Q: What does r2SCAN+rVV10 give for Cl substituting for O (5-fold site) in Sr2MgTeO6 [C2/m] (1 in 24)?
A: The total magnetic moment per cell is 1 μB and the largest atomic spin magnetic moment is 0.147 μB.

When Al2S3 (P61) is measured, the formation enthalpy is -172.9 kcal/mol (298 K, combustion microbomb calorimetry).
Task: estimate the PET-OMat-S (machine-learned potential) result for dialuminum trisulfide [I4$_1$md, No. 109].
Answer: formation energy from the elements -1.1 eV atom⁻¹

Q: What does BEEF-vdW give for a neutral arsenic monovacancy (V$_\text{As}$) (site 1 of 3) in ordered In$_{0.8}$Ga$_{0.2}$As [I$\bar{4}$m2, No. 119] (30-atom host supercell, chemical potentials taken from the elemental phases) (remark: doubtful: it includes the strain energy of another functional's geometry)?
A: The defect formation energy is 1.9 eV.

Q: What does DFT-PBEsol give for a neutral In vacancy in Ba3InSe4Cl [I4/mcm] (36-atom cell)?
A: The total magnetic moment per cell is 1 μB and the largest atomic spin magnetic moment is 0.365 μB.